{"compound": "orthorhombic ordered Sn0.5Si0.5O2", "space_group": "Cmmm, orthorhombic", "system": "(010)-oriented surface, slab thickness = 13.0 Å", "method": "HSE06@PBE", "ionization potential [eV]": 8.63}
{"compound": "quartz-type GeO2", "system": "Al(Ge), 16.7% Al-doped", "method": "DFT (LDA)", "net spin moment of the cell [μB]": 1, "largest spin moment on one atom [μB]": 0.270}
{"compound": "orthorhombic NTaTi", "space_group": "Cmmm, orthorhombic", "system": "(100)-oriented surface, slab thickness = 7.0 Å", "method": "DFT-PBE", "mean distance to the nearest neighbour [Å]": 2.092, "distance between the film's outermost nuclei [Å]": 6.099, "shortest distance between two atoms [Å]": 2.015}
{"compound": "trigonal Si2Ta", "space_group": "P3112, trigonal", "system": "H(i)[0], 27-atom host supercell, Si-rich regime", "method": "PET-OMat-S (machine-learned potential)", "defect formation energy [eV]": 1.16}
{"compound": "rhombohedral ordered MgGa0.5Al1.5O4", "space_group": "R-3m, rhombohedral", "method": "PBE+D3(BJ)", "energy of formation [eV per atom]": -2.85}
{"compound": "rhombohedral AgCuO24P6TeTi3", "space_group": "R3, rhombohedral", "method": "MACE-MPA-0 (machine-learned potential)", "elastic constant C44 [GPa]": 26.14, "highest zone-centre vibration of the computed cell [cm⁻¹]": 1170, "Poisson's ratio (Hill average)": 0.332, "longitudinal speed of sound in a polycrystal [km/s]": 6.089, "transverse speed of sound in a polycrystal [km/s]": 3.057, "elastic Debye temperature [K]": 428.0}
{"compound": "tetragonal BaO3Zr", "space_group": "I4/mcm, tetragonal", "system": "N(O) (6-fold site), 8.33% N-doped", "method": "TPSS", "net spin moment of the cell [μB]": 1, "largest spin moment on one atom [μB]": 0.532}
{"compound": "hexagonal ordered Si0.5Ge0.5", "space_group": "P-6m2, hexagonal", "experiment": "Si0.5Ge0.5 (alloy, amorphous): optical gap 1.45 eV (film, hydrogenated a-Si,Ge:H, about 50 at.% Ge, glow discharge, Tauc plot)", "method": "DFT-HSE06", "calculated widest gap near the Fermi level [eV]": 1.068, "calculated gap between filled and empty levels [eV]": 1.068}
{"compound": "spinel Lu2MnS4", "system": "C(i)[0], 28-atom host supercell", "method": "DFT-PBE", "net spin moment of the cell [μB]": 18, "largest spin moment on one atom [μB]": 4.667}
{"compound": "C49 Si2Ti", "space_group": "Cmcm, orthorhombic", "system": "(001)-oriented surface, slab thickness = 5.3 Å", "method": "DFT-PBEsol", "surface energy [J/m²]": 1.93}
{"compound": "trigonal ordered ZnS0.5Se0.5", "space_group": "P3m1, trigonal", "system": "(11-20)-oriented surface, slab thickness = 5.9 Å", "method": "DFT-PBE", "mean distance to the nearest neighbour [Å]": 2.344, "distance between the film's outermost nuclei [Å]": 4.416, "shortest distance between two atoms [Å]": 2.267}
{"compound": "tetragonal ordered In0.5Ga0.5Te", "space_group": "P4/mmm, tetragonal", "system": "Ga(Te)[0] (next to 4 Ga and 2 In), 32-atom simulation cell, with respect to the elemental phases", "method": "DFT-r2SCAN", "defect formation energy [eV]": 1.07}
{"compound": "Ge-I", "system": "(110)-oriented surface, H-capped slab of thickness 6.0 Å", "method": "DFT-PBE", "electron affinity [eV]": 3.47}
{"compound": "trigonal Al2As3In", "space_group": "P3m1, trigonal", "system": "V(Al)[0] (site 2 of 2), 24-atom host supercell", "method": "DFT (LDA)", "mean outward shift of the defect site's first shell of neighbours [Å]": -0.542, "largest shift of a host atom [Å]": 2.047}
{"compound": "trigonal AgAu3In", "space_group": "P3m1, trigonal", "system": "(11-20)-oriented surface, slab thickness = 9.2 Å", "method": "DFT-r2SCAN", "remark": "doubtful: it includes the strain energy of another functional's geometry", "surface energy [J/m²]": 0.76}
{"compound": "trigonal MgO3Zn2", "space_group": "P3m1, trigonal", "system": "Ni(Zn) (site 1 of 2), 25% Ni-doped", "method": "PBEsol0", "largest spin moment on one atom [μB]": 1.650}
{"compound": "Fe3CoPdNi", "space_group": "P4mm", "system": "Al substituting for Fe (site 5 of 6), 8.33% Al", "method": "DFT-PBEsol", "lattice constant a [Å]": 2.630, "lattice constant c [Å]": 20.32, "mean distance from the doped site to its 12 nearest neighbours [Å]": 2.511, "change in volume per atom [%]": 0.226}
{"compound": "chalcopyrite MgP2Si", "space_group": "I-42d, tetragonal", "system": "(110)-oriented surface, slab thickness = 4.1 Å", "method": "DFT-r2SCAN", "surface energy [J/m²]": 0.76}
{"compound": "trigonal Al2AsInP2", "space_group": "P3m1, trigonal", "system": "(11-20)-oriented surface, slab thickness = 8.0 Å", "method": "RPBE", "remark": "doubtful: it includes the strain energy of another functional's geometry", "surface energy [J/m²]": 0.56}
{"compound": "monoclinic S2Se2TaZr", "space_group": "Pm, monoclinic", "system": "two-dimensional crystal, 2-layer stack", "method": "r2SCAN+rVV10", "remark": "doubtful", "density of states within about 0.2 eV of the Fermi level [states/eV per atom]": 0.396}
{"compound": "rhombohedral C2TaTi", "space_group": "R-3m, rhombohedral", "system": "(11-20)-oriented surface, slab thickness = 9.3 Å", "method": "DFT-PBE", "density of states within about 0.2 eV of the Fermi level [states/eV per atom]": 0.373}
{"compound": "K2Au3", "space_group": "Immm", "system": "(100) surface, 4.8 Å film", "method": "DFT-PBEsol", "calculated band gap [eV]": 0.00}
{"compound": "rhombohedral AsCdPSn", "space_group": "R3m, rhombohedral", "system": "(11-20)-oriented surface, slab thickness = 8.5 Å", "method": "DFT-PBE", "remark": "doubtful: it includes the strain energy of another functional's geometry", "surface energy [J/m²]": 0.33}
{"compound": "monoclinic S2Se", "space_group": "C2, monoclinic", "method": "DFT (LDA)", "remark": "doubtful: it relaxed to a cell whose proportions differ from the given one's by over 8%", "energy of mixing from Se and S in the P3221 structure [meV/atom]": 25.24}